First-principles data

## rhombohedral CsZnCdBO3Cl2 (space group R3, no. 146)
r2SCAN meta-GGA results
orientationally averaged effective hole mass (harmonic average): 2.438 m₀
maximum zone-centre vibrational frequency of the computational cell: 1247 cm^-1
ΔE_mix vs. R32 CsZn2BO3Cl2 and R32 CsCd2BO3Cl2: -1.759 meV per atom

## Mg6HfO8 (space group Fm-3m)
mBJ results
orientationally averaged effective hole mass (harmonic average): 2.496 m₀

## orthorhombic ordered ZnTe0.75Se0.25 (space group Amm2, no. 38)
BEEF-vdW results
orientationally averaged effective hole mass (harmonic average): 0.265 m₀

## rhombohedral Ca2PBr (space group R-3m, no. 166)
DFT-LDA results
orientationally averaged effective hole mass (harmonic average): 0.630 m₀
Voigt–Reuss–Hill shear modulus: 26.76 GPa
Hill Young's modulus EH: 66.47 GPa
elastic tensor component C11: 86.58 GPa
elastic tensor component C12: 25.63 GPa

## monoclinic Rb2TlCO3F (space group P21/m, no. 11)
r2SCAN meta-GGA results
remark: doubtful
orientationally averaged effective hole mass (harmonic average): 5.298 m₀

## trigonal CaZn5S4Se2 (space group P3m1, no. 156)
r2SCAN meta-GGA results
orientationally averaged effective hole mass (harmonic average): 0.699 m₀

## monoclinic CdPb5Se6 (space group C2/m, no. 12)
r2SCAN meta-GGA results
orientationally averaged effective hole mass (harmonic average): 0.471 m₀
Voigt–Reuss–Hill shear modulus: 25.36 GPa
Hill Young's modulus EH: 65.23 GPa
maximum zone-centre vibrational frequency of the computational cell: 151.1 cm^-1
ΔE_mix vs. Fm-3m PbSe and Fm-3m CdSe: 10.11 meV per atom
Hill-averaged Poisson ratio: 0.286

## monoclinic Al2Ga2GeSb2Te (space group C2, no. 5)
MS0 results
orientationally averaged effective hole mass (harmonic average): 0.160 m₀
ΔE_mix vs. I-42m Ga4GeSb2Te and I-42m Al4GeSb2Te: 0.974 meV per atom

## orthorhombic RbKPdBr4 (space group Pmmm, no. 47)
GGA-PBEsol results
remark: doubtful
orientationally averaged effective hole mass (harmonic average): 2.964 m₀

## tetragonal NaHg2GaS4 (space group I-42m, no. 121)
GGA-PBEsol results
orientationally averaged effective hole mass (harmonic average): 0.325 m₀
Voigt–Reuss–Hill shear modulus: 14.32 GPa
Hill Young's modulus EH: 39.17 GPa
elastic tensor component C11: 70.46 GPa
elastic tensor component C12: 46.91 GPa

## Sr4Br3ClI4 (space group P1)
DFT-LDA results
orientationally averaged effective hole mass (harmonic average): 0.900 m₀

## monoclinic Au2CdSiSe2STe (space group Cm, no. 8)
v2-sregTM results
orientationally averaged effective hole mass (harmonic average): 0.439 m₀

## monoclinic Ag2HgGeTe2S2 (space group C2, no. 5)
HSE06 hybrid DFT results
orientationally averaged effective hole mass (harmonic average): 0.257 m₀
ΔE_mix vs. I-42m Ag2HgGeS4 and I-42m Ag2HgGeTe4: 15.21 meV per atom

## Ga2SnI6 (space group R3)
rVV10 results
orientationally averaged effective hole mass (harmonic average): 1.678 m₀
Voigt–Reuss–Hill shear modulus: 6.62 GPa
Hill Young's modulus EH: 17.13 GPa
elastic tensor component C11: 27.16 GPa
elastic tensor component C12: 9.38 GPa
elastic tensor component C13: 7.77 GPa

## Cd3InGa2Sb3S3 (space group Cm)
r2SCAN meta-GGA results
orientationally averaged effective hole mass (harmonic average): 0.113 m₀
maximum zone-centre vibrational frequency of the computational cell: 299.5 cm^-1
ΔE_mix vs. R3m CdGaSbS and R3m CdInSbS: -0.785 meV per atom

## Sr2LuAgF8 (space group I4/mmm)
r²SCAN+D3(BJ)-ATM results
remark: doubtful
orientationally averaged effective hole mass (harmonic average): 7.887 m₀

## monoclinic ordered Cd0.5Zn0.5Se0.25Te0.75 (space group Cm, no. 8)
AM05 results
orientationally averaged effective hole mass (harmonic average): 0.165 m₀

## triclinic ordered Mg0.5Hg0.5InF5 (space group P-1, no. 2)
DFT-LDA results
remark: doubtful
orientationally averaged effective hole mass (harmonic average): 5.106 m₀

## rhombohedral SrCAs2 (space group R-3m, no. 166)
GGA-PBEsol results
orientationally averaged effective hole mass (harmonic average): 0.181 m₀
elastic tensor component C11: 28.45 GPa
elastic tensor component C12: 23.83 GPa
elastic tensor component C13: 22.04 GPa
elastic tensor component C33: 41.73 GPa

## monoclinic ordered CdSiAs0.5Sb1.5 (space group C2, no. 5)
TASK results
orientationally averaged effective hole mass (harmonic average): 0.139 m₀

## KTlH2F4 (space group I422)
GGA-PBEsol results
orientationally averaged effective hole mass (harmonic average): 0.953 m₀
Voigt–Reuss–Hill shear modulus: 10.99 GPa
Hill Young's modulus EH: 29.34 GPa
elastic tensor component C11: 44.64 GPa
elastic tensor component C12: 26.09 GPa

## RbCaSbBr6 (space group P312)
DFT-LDA results
remark: doubtful: it relaxed to a cell whose proportions differ from the given one's by over 8%
orientationally averaged effective hole mass (harmonic average): 1.824 m₀

## monoclinic MgCdZnO3 (space group P21/m, no. 11)
MVS results
orientationally averaged effective hole mass (harmonic average): 0.932 m₀

## rhombohedral Li4BaSb2 (space group R-3m, no. 166)
DFT-LDA results
orientationally averaged effective hole mass (harmonic average): 0.317 m₀

## TiSi3C4 (space group Cm)
r²SCAN+D3(BJ)-ATM results
orientationally averaged effective hole mass (harmonic average): 0.931 m₀

## Mg8SeSTe6 (space group Pm)
PBEsol+D3(BJ) results
orientationally averaged effective hole mass (harmonic average): 0.527 m₀

## tetragonal ordered Cs1.5Rb0.5N3Br (space group P4, no. 75)
GGA-PBEsol results
remark: doubtful
orientationally averaged effective hole mass (harmonic average): 2.996 m₀

## trigonal Ba2SrO3 (space group P-3m1, no. 164)
mBEEF results
orientationally averaged effective hole mass (harmonic average): 1.777 m₀

## orthorhombic AsNbO4 (space group Cmc21, no. 36)
EV93 results
remark: doubtful
orientationally averaged effective hole mass (harmonic average): 2.245 m₀

## trigonal Pb3Zr2HfO9 (space group P3m1, no. 156)
GGA-PBEsol results
orientationally averaged effective hole mass (harmonic average): 0.873 m₀
Voigt–Reuss–Hill shear modulus: 57.09 GPa
Hill Young's modulus EH: 149.8 GPa
elastic tensor component C11: 238.9 GPa
elastic tensor component C12: 105.3 GPa

## BaPtTeO6 (space group P312)
GGA-PBEsol results
orientationally averaged effective hole mass (harmonic average): 3.151 m₀
Voigt–Reuss–Hill shear modulus: 39.39 GPa
Hill Young's modulus EH: 104.5 GPa
elastic tensor component C11: 194.4 GPa
elastic tensor component C12: 106.4 GPa

## orthorhombic Ga5P3Se3 (space group Pmm2, no. 25)
HLE17 results
orientationally averaged effective hole mass (harmonic average): 0.823 m₀